Formula  Space group  Case  Theory  Remark  Total magnetic moment per atom [μ_B/atom]
tantalum chromium vanadium carbide (Ta3CrVC5)  R3m  -  DFT (PBE)  doubtful  0.18
V-Mn-Sn compound V3Mn3Sn2  P-6m2  biaxial ε_∥ = +1.6%, (0001) plane  DFT (PBEsol)  -  0.33
CoNiCu  P3m1  -  DFT (PBEsol)  -  0.73
CoI2  -  sheet  DFT (PBEsol)  -  0.33
manganese aluminum boride MAB phase  Cmmm  magnetic ordering: ferromagnetic  DFT (PBE)  -  0.15
CrTi6C4Si  P-6m2  -  DFT (PBEsol)  -  0.18
Mn-Ir-Co compound Mn2IrCo  C2/m  pressurized to 5 GPa  DFT-LDA  not the ground state  0.00
barium lanthanum nickel oxide (BaLa2Ni2O7)  I4/mmm  -  PBE+U  -  0.17